RbSn2Sb2 (R-3m, No. 166)
functional: r²SCAN+rVV10
E_f: -0.25 eV atom⁻¹

4Hc-tantalum diselenide (P63mc, No. 186)
functional: vdW-DF3-opt2
E_f: -0.82 eV atom⁻¹

Y2BC2 (I4/mmm, No. 139)
functional: optB86b-vdW
E_f: -0.56 eV atom⁻¹

Hf3MoZn2 (Cmmm)
functional: r2SCAN
E_f: -0.22 eV atom⁻¹

Zr6FeBi2 (P-62m, No. 189)
functional: PBEsol
E_f: -0.38 eV atom⁻¹

ZnIn2SnO6 (Ibca, No. 73)
functional: HSE06
E_f: -1.60 eV atom⁻¹

TiTaN2 (P4/mmm, No. 123)
functional: r2SCAN
E_f: -1.50 eV atom⁻¹

Ag4Se5S (Pmmn, No. 59)
functional: r2SCAN
E_f: 0.01 eV atom⁻¹

PbLu2Se4 (Pnma, No. 62)
functional: HSE06
E_f: -1.63 eV atom⁻¹

CaTh4Bi5 (Immm, No. 71)
functional: r2SCAN
E_f: -0.85 eV atom⁻¹

YCu2P2 (P-3m1, No. 164)
functional: r2SCAN
E_f: -0.84 eV atom⁻¹

SrBi2Te4 (R-3m, No. 166)
functional: PBEsol
E_f: -0.62 eV atom⁻¹

Ga2SiTe (I-42d, No. 122)
functional: r2SCAN
E_f: -0.20 eV atom⁻¹

HfPd15Pb4 (P4/mmm)
functional: r2SCAN
E_f: -0.44 eV atom⁻¹

Ca2Mg2CuAs3 (P63/mmc)
functional: r²SCAN+rVV10
E_f: -1.05 eV atom⁻¹

Cu2Ge (Pnma, No. 62)
functional: r2SCAN
E_f: 0.12 eV atom⁻¹